Computed values

r²SCAN run on undercoordinated Si atom with one dangling bond and one bond each to Ge, O and Si in the vicinity of the interface of SiO2 with strained Si0.5Ge0.5(001) lattice-matched to Si, 0.7 Å into the Si0.5Ge0.5 from interface 2, total charge 0, reaction: Si-H + HF → Si-F + H2 (remark: one path at one site in one model; not checked against measurements) finished: initial-state energy relative to the isolated neutral passivated site and gas-phase HF = -0.01 eV, transition-state energy ETS referenced to the isolated neutral passivated dangling bond and HF(g) = 1.19 eV, asymptotic reaction energy (separated reactants to separated products) = -1.12 eV